{"formula": "amorphous InGaZnO4 (cooled at 270 K/ps)", "case": "In atom (with a share of the trapped electrons; neighbours O at 2.17, 2.24, 2.26, 2.26 and 2.49 Å; nearest metal In at 2.95 Å; 4.81 Å from the defect) at an O vacancy holding one H (charge -1; as H on metal; the missing O was bonded to 2 In and 1 Ga; nearest metals Ga at 1.6 Å, In at 2.1 Å, In at 2.7 Å, Ga at 3.5 Å and Ga at 3.6 Å)", "xc": "r2SCAN", "remark": "not checked against measurements; a learned potential made the glass; it may ionize in a larger cell; metals trap two of the electrons, and in HSE06 such forms are almost never as stable as charge +1; without the cell's charged background, about 0.2 eV higher per unit of positive charge; with the core hole its sign may differ", "In 1s binding energy shift in the initial-state approximation, relative to the In mean in the pristine film [eV]": 0.43, "initial-state chemical shift of the In 1s XPS binding energy from the same atom's defect-free value [eV]": -0.05}
{"formula": "α-cristobalite SiO2(101) surface with a single-silanol density of 4.9 nm⁻²", "case": "reaction O-H* + WF6 → O-WF5* + HF (first ligand exchange), A = 1.63 nm² per surface cell", "xc": "r2SCAN+rVV10", "ZPE(TS) − ZPE(adsorbed state) [eV]": -0.01, "ΔZPE of the transition state relative to the separated reactants [eV]": 0.01, "ZPE correction to the adsorption energy of the unreacted adsorbed state [eV]": 0.01, "ΔZPE of reaction (separated reactants → separated products) [eV]": -0.08}